## Sr2MgCu3As4 [P-4m2], substitutional Al impurity at the As site (AlAs) (site 2 of 3), substitution level 1/16
DFT-PBEsol results
electronic density of states near the Fermi level (within about 0.4 eV): 0.189 states/eV per atom

## ordered Sr0.5Ca0.5Si2 [P-3m1], substitutional Cd impurity at the Ca site (CdCa), substitution level 1/4
DFT-r2SCAN results
remark: doubtful
energy of substitution: 2.48 eV

## Y2Ni3InGe4 [P-4m2]
DFT-HSE06 results
computed VBM–CBM gap: 0.00 eV

## K2InTiCl6 [R-3]
DFT-r2SCAN results
heat of formation: -1.87 eV per atom

## KH2MnPO5 [Pmn21], (100) surface, 8.5 Å film
DFT-r2SCAN results
remark: not the ground state
specific surface energy: 0.58 J/m^2

## Cd2HgZn2Se5 [R3m]
Stillinger-Weber (force field) results
V/N: 25.6 Å^3/atom

## ordered Ba0.5Ca0.5SrZnBi2 [Cm]
DFT-HSE06 results
ΔH_mix relative to BaSrZnBi2 (Cmc21) and CaSrZnBi2 (Cmc21): 4.050 meV per atom

## Ti3AgS6 (11-20) surface [R-3], thickness t = 11.7 Å
DFT (LDA) results
remark: doubtful: it includes the strain energy of another functional's geometry
specific surface energy: 0.70 J/m^2

## Pd8Cu (110) surface [I4/mmm], thickness t = 17.3 Å
HISS results
work function φ: 5.11 eV

## V3N2 [R-3c]
OFR2 results
computed VBM–CBM gap: 0.00 eV

## VSn2S2Se4 [Cm]
TM results
electronic density of states near the Fermi level (within about 0.2 eV): 0.362 states/eV per atom
spin polarisation of the electronic states near the Fermi level: 60.90 %
largest atomic spin magnetic moment: 1.171 μ_B

## YHfP2, (11-20) film, ≈8-Å-thick layer with the outermost Y substituted by Dy, indices in the ordered crystal's lattice basis
DFT-PBEsol results
nearest-neighbor distance averaged over all atoms: 2.567 angstrom
geometric thickness (center to center of the outermost atoms): 5.960 angstrom
distance from a substituent to the closest unsubstituted atom of the slab: 2.734 angstrom

## Y2TiPt3Al4 [P-4m2], neutral antisite Al on the Pt sublattice (AlPt) (8-fold site), vs. pure elements, 30 atoms/cell
DFT-PBEsol results
formation energy: 1.41 eV

## Fe2PtPdNi2 (101) surface [P4/mmm], thickness t = 10.2 Å
HISS results
remark: doubtful: the cells may be in different spin or electronic states, so their differences needn't come from the stated change
largest atomic spin magnetic moment: 3.469 μ_B

## K2MnI5 [I4mm]
vdW-DF results
magnetic moment per atom: 0.50 μB per atom

## BaRhB [P4/nmm]
DFT-HSE06 results
remark: doubtful: it includes the strain energy of another functional's geometry
heat of formation: -0.52 eV per atom